Compound, Space group, System, Method, Remark, Result, experiment
aqueous-phase scission of the Si-O linkage by HF2⁻ in the Si(CH3)(OH)2-OH cluster representing an organosilicate low-κ dielectric, -, "3 additional explicit H₂O, etchant at 1 mol L⁻¹, associative reaction path", DLPNO-CCSD(T)/CBS//B3LYP-D4 plus ωB97M-V/SMD solvation, this method missed its lab check, "ΔG‡(25 °C, largest rise from reactants or any earlier minimum) 71.5 kJ mol⁻¹; log10 of the Eyring rate constant per bond (s⁻¹) at 25 °C and 1 M etchant 0.3", -
"dehydrated surface of amorphous SiO2 bearing strained, exposed Si centers and 1.4 free OH groups per square nanometer", -, "Si3H8 adsorbed, cell footprint 1.45 nm², gas pressure set to 10 Pa", transition-state theory on rev-vdW-DF2//r2SCAN+rVV10, not checked against measurements; one patch of a glass that a learned potential made; the slab has a lower form, "log10(equilibrium coverage) of the molecularly adsorbed species at 250 °C, as a fraction of sites and with reactions neglected -8.8", -
shorted ferroelectric capacitor with P4mm PbTiO3(001) meeting the terminal Ir plane of IrAl(001) at both interfaces, -, "thickness 17 cation planes, terminated by TiO2, IrAl in the CsCl structure strained to match the ferroelectric, abrupt junctions, single-domain state", RPBE on r2SCAN+rVV10 geometries, "the same calculation in HSE06 missed its lab check; the electrode is strained by up to 8.3%; carriers spilled into the film in r2SCAN+rVV10, so barriers and fields reflect a pinned band edge, not the interface", Schottky barrier for electrons ΦBn (P away from the contact) 0.56 eV; electron Schottky barrier height with polarization pointing toward the interface -0.25 eV; φBp at the interface where P points from the electrode into the film 1.18 eV; φBp at the interface where P points from the film into the electrode 2.00 eV, -
amorphous phase of InGaZnO4 (270 K/ps quench), -, "O atom (neighbours Ga at 1.83 Å (which has 4 O), Ga at 1.86 Å (3 O), Zn at 1.97 Å (4 O); 3.02 Å from the defect) at an O vacancy (charge 0; the missing O was bonded to 1 In, 1 Ga and 1 Zn; nearest metals Zn at 1.3 Å, Ga at 2.0 Å, In at 2.4 Å, Ga at 3.2 Å and Ga at 3.5 Å), 1 eV broadening, energies calibrated against the measured ZnO peak", r2SCAN with half a core hole, such values missed their lab check; a learned potential made the glass, O K-edge XANES onset energy at σ = 0.25 Mb 531.85 eV; center of gravity of the O K-edge absorption from 528 to 548 eV 539.08 eV; O K-edge XANES peak energy (peak 1 of 3) 532.6 eV; O K-edge absorption peak energy (2nd of 3 peaks) 537.1 eV; O K-edge absorption peak energy (3rd of 3 peaks) 538.8 eV, -
amorphous In-Ga-Zn oxide (In:Ga:Zn = 2:1:1), -, "O atom (bonded to 2 In, 1 Ga and 1 Zn; to 2 In and 1 Ga without the defect; 3.19 Å from the defect) at interstitial H (charge -1; as a hydroxyl; nearest metals In at 2.4 Å, In at 2.6 Å, Zn at 2.6 Å, In at 2.6 Å and In at 3.3 Å)", r2SCAN, "not checked against measurements; a learned potential made the glass; it may ionize in a larger cell; metals trap two of the electrons, and in HSE06 such forms are almost never as stable as charge +1; without the cell's charged background, about 0.2 eV higher per unit of positive charge; with the core hole its sign may differ", initial-state O 1s core-level shift (CLS) from the mean O binding energy in the defect-free film -0.05 eV; initial-state ΔBE(O 1s) vs. the same atom without the defect -0.06 eV, -
bilayer of WSSe (Se-W-S from the bottom) on MoSSe (S-Mo-Se from the bottom) in AbA CaC stacking, -, "registry given bottom first, anions in caps, strained to a shared lattice constant a", LDA, not checked against measurements, energy difference ΔE with respect to the AbA BcB stacking order -1.27 meV per unit cell; perpendicular distance between facing atomic planes of neighbouring layers 3.117 Å; potential step (top vacuum minus bottom vacuum) 110.6 mV; interlayer C-mode frequency (rigid-layer approximation) 19.0 1/cm; interlayer breathing mode of rigid layers 29.3 1/cm, -
substitutional Al on the Sn site in freestanding 1T-SnSe2 monolayer, -, -, rev-vdW-DF2, "a carrier spreads over the cell; a lower bound, as the guest's own compounds aren't counted; not checked against measurements", "formation energy of the neutral defect under Sn-rich conditions, with μ_Al referenced to fcc Al -0.36 eV; formation energy of the neutral defect under Se-rich conditions, with μ_Al referenced to fcc Al -1.17 eV", -
"ZrO2, tetragonal, S.G. P42/nmc, cation sites 6.25% La and 6.25% Nb", -, "coherent with the (001) plane of the polar phase at 0% biaxial strain, in its own most stable orientation, one SQS supercell (Zr28La2Nb2O64)", r2SCAN+rVV10, this method missed its lab check, "mean static relative permittivity at constant strain 48.0; static relative permittivity perpendicular to the film plane, strain held fixed, 4-fold axis lying in the plane 59.8; minimum principal value of the static relative permittivity tensor at fixed strain 20.2; middle principal static relative permittivity at fixed strain 59.3; maximum principal value of the clamped static dielectric tensor (constant strain) 64.3", -
free pair of neutral molybdenum and tantalum atoms, -, "pair energy minus the sum of the isolated-atom energies, lowest state found", scalar-relativistic MP2, "not checked against measurements; lacks spin-orbit coupling, which matters here; less sure, as one determinant describes the pair poorly", pair potential V(r) at r = 2 Å -2.952 eV, -
H2SO4-aided aqueous reaction of water with the SiO2 model cluster Si(OH)2F-OSi(OH)3 that breaks the Si–O bond, -, "associative reaction path, 1 M etchant as a preformed complex, 3 added explicit waters", r2SCAN-D4/SMD//B3LYP-D4, this method missed its lab check, Gibbs free energy of the third intermediate (adduct) relative to the separated reactants at 25 °C 47.7 kJ mol⁻¹; Gibbs free energy change at 25 °C on going from the separated reactants to transition state 4 (breaking of the Si-O bond) 52.3 kJ mol⁻¹; ΔG(separated reactants → product complex) at 25 °C 22.3 kJ mol⁻¹, -
α-Si3N4, P31c, "Br on N's site, on the 6c site with 3 Si neighbours at a mean 1.73 Å", HSE06, -, minimum Br–Si interatomic distance in charge state -2 2.43 Å; off-center displacement of Br (charge state -2) 2.51 Å; minimum Br–Si interatomic distance in charge state -3 2.51 Å; off-center displacement of Br (charge state -3) 2.35 Å; minimum Br–Si interatomic distance in charge state -4 2.53 Å; off-center displacement of Br (charge state -4) 2.43 Å, -
wurtzite CdSe, P63mc, "Ge on Se's site, in the growth that favours it most, with chemical potentials relative to the elements of 0 eV for Ge and -1.45 eV for Se", r2SCAN+rVV10 with HSE06 band edges, not checked against measurements, formation energy at the VBM for charge state +3 0.94 eV; formation energy at the VBM for charge state +2 0.93 eV; formation energy at the VBM for charge state +1 1.68 eV; formation energy at the VBM for charge state 0 2.35 eV; formation energy at the VBM for charge state -1 3.55 eV; formation energy at the VBM for charge state -2 5.37 eV, -
amorphous TiO2 with 4.1 OH per nm², -, "MoO2Cl2 adsorbed on a full inhibitor layer of bis(dimethylamino)dimethylsilane (bound by SiMe2(NMe2)2 + H* → SiC4H12N* + C2H7N; 2.0 per nm²), less one molecule per cell,, 1.46 nm² cell", transition-state theory on HSE06-D3(BJ)//r2SCAN+rVV10, not checked against measurements; one patch of a glass that a learned potential made; with estimated vibrations, molecular desorption activation energy from the local Arrhenius slope at 400 °C 1.18 eV; log10 of the molecular desorption rate constant in s⁻¹ at 250 °C 5.9; log10 of the molecular desorption rate constant in s⁻¹ at 400 °C 8.5; log10 of the molecular desorption rate constant in s⁻¹ at 550 °C 10.1, -
bare (110) face of tungsten, -, "reaction [S]* + Ru(tmm)(CO)3 → [S]Ru(tmm)(CO)2* + CO (Ru(tmm)(CO)3 = tricarbonyl(trimethylenemethane)ruthenium) at a full inhibitor layer of butanethiol (bound by BuSH → C4H9* + S* + ½ H2; 2.7 per nm²), less one molecule per cell,, 1.48 nm² supercell", r2SCAN+rVV10, not checked against measurements; other bonds change too, energy change of reaction from isolated reactants to adsorbed products -2.52 eV, -
In2O3 in the amorphous phase, -, "In atom (bonded to 5 O at 2.06 to 2.33 Å), quenched structure 1, no defects", HSE06 on r2SCAN geometries, "such values missed their lab check, which had only other elements; a learned potential made the glass", ¹¹⁵In nuclear quadrupole coupling constant (C_Q) 106 MHz, -
CaSi2, R-3m, interstitial Si, r2SCAN, another form may be the real one, defect relaxation volume (192-site supercell) 10.6 Å3; distance from the point-defect atom to the closest silicon atom 2.44 Å; Bader net charge of the silicon atom forming the defect -0.46 e, -
wurtzite aluminum nitride, -, "Ti atom occupying an Al lattice site, ground-state configuration in each charge state", HSE06, not checked against measurements, lowest eigenvalue of the elastic dipole tensor in charge state 0 (positive for lattice expansion) 3.4 eV; middle principal value of the elastic dipole tensor Pij at q = 0 (positive = expands the crystal) 7.2 eV; largest principal value of the elastic dipole tensor in charge state 0 (positive for lattice expansion) 9.1 eV, -
non-crystalline Al2O3 carrying 7.2 fluorine atoms per nm² of surface, -, "surface F atom (bonded to Al, and to Ga of the adsorbate; 0.5 Å below the adsorbate-free surface's top heavy atom) beside reacted GaMe3 (split into C2H6Ga (on F) and CH3 (on Al)), at a coverage of 0.90/nm²", r2SCAN+rVV10, "one small patch, and a learned potential made the glass; the surface is metastable, as it has a lower form; other products may be lower", length of the F–Al bond 1.77 Å; F–Ga(ads) bond length 1.96 Å, -
gas-phase RuOF4 fragmenting into RuOF3 and atomic fluorine, -, -, B2GP-PLYP-D3(BJ)//ωB97X-D3(BJ), not checked against measurements, BDE(0 K) 3.12 eV, -
hcp zinc, -, -, RPBE, -, unit cell dimension a 2.675 Å; length of lattice vector c 5.168 Å, "a = 2.66, c = 4.96 Å (hcp)"
dissociation of adsorbed H2 into 2 adsorbed H atoms on Ru(0001) at an I precoverage of 5.9 nm⁻², -, surface cell area 1.02 nm², harmonic transition-state theory on RPBE//rev-vdW-DF2, -, "decadic logarithm of the forward rate coefficient in s⁻¹ at 200 °C 12.8; decadic logarithm of the forward rate coefficient in s⁻¹ at 300 °C 12.9; decadic logarithm of the forward rate coefficient in s⁻¹ at 400 °C 12.9; lg(k_rev/s⁻¹) at 300 °C, site-normalised, unit coverages 11.8; log10(reaction probability per collision from the gas) at 300 °C, site blocking by the layer ignored -0.4", -
BCl* → B* + Cl* on Mo(321), -, -, harmonic transition-state theory on rev-vdW-DF2, this method missed its lab check on barriers, "decadic logarithm of the forward rate coefficient in s⁻¹ at 200 °C 12.2; decadic logarithm of the forward rate coefficient in s⁻¹ at 300 °C 12.3; decadic logarithm of the forward rate coefficient in s⁻¹ at 400 °C 12.3; lg(k_rev/s⁻¹) at 300 °C, site-normalised, unit coverages 5.7", -
V_O with added F near the a-SiO2/a-InGaZnO4 interface, -, at a depth of 0.3 Å in amorphous SiO2 from interface 1, r2SCAN, one site in one model; a nearby site is lower; a lower state of another sort isn't counted; not checked against measurements, passivation energy with respect to molecular F2 for EF at midgap of amorphous InGaZnO4 (exothermic < 0) -4.72 eV; ΔE of the reaction defect + HF → passivated defect + 1/2 H2 at EF = midgap of amorphous InGaZnO4 (ΔE < 0 exothermic) -1.90 eV, -
anatase TiO2 with 1 Zn for Ti and 1 O vacancy in 8 formula units, -, "lowest arrangement found, stress-free, space group Cm, the ideal anatase cell's axes a ≤ b", PBEsol, "not checked against measurements; an anion lies between two sites, so this means little; includes local shifts around the defects", mean polar off-centring of titanium along the a axis 0.000 Å; polar displacement parallel to b averaged over titanium sites 0.021 Å; average polar displacement of Ti along c 0.009 Å, -